| compound | space group | system | theory | result |
|---|---|---|---|---|
| Ti2Mn3Al | C2/m | (31-1) surface | r2SCAN | work function 3.8 eV |
| Cu4SiO6 | I-42d | - | r2SCAN+U | calculated band gap 1.3 eV |
| ZrNO4 | P-1 | - | r2SCAN+rVV10 | density 3.77 g/cm³; energy above competing phases 54 meV/atom; cohesive energy 5.66 eV/atom |
| HfTi3N | Pmn21 | - | r2SCAN | volume 16 Å³ per atom |
| Ge2B2O7 | C2 | - | r2SCAN | formation energy -2.1 eV per atom |
| Ni2Pd3Cu2Au | P-4m2 | - | r2SCAN | magnetic moment 0.3 μB per atom |
| GeIrO4 | Cmcm | - | the learned potential PET-MAD, at its own relaxed structure and not DFT's | volume in a learned potential, at its own relaxed structure 11.66 Å³ per atom; formation energy in a learned potential, at its own relaxed structures -1.120 eV per atom; energy above rivals in a learned potential, at its own relaxed structures 262 meV per atom |
| Be3Sb2P4 | P-3m1 | - | r2SCAN+rVV10 | formation energy -0.1 eV per atom |